Simulation summary

When CClN (space group R3m) is calculated with rVV10, the calculated bandgap energy is 5.46 eV. When the calcium aluminum gallium telluride Ca$_2$Al$_3$GaTe$_8$ (space group C2) is calculated with r²SCAN, the calculated bandgap energy is 2.31 eV. When HfZrTaTe6 (space group P3m1) is calculated with HSE06+D3(BJ), the calculated bandgap energy is 0.00 eV. We ran LDA on the titanium molybdenum tin sulfide TiMoSn$_2$S$_8$ (space group P2/m) (remark: doubtful: it includes the strain energy of another functional's geometry) and found that its enthalpy of formation is -0.81 eV per atom.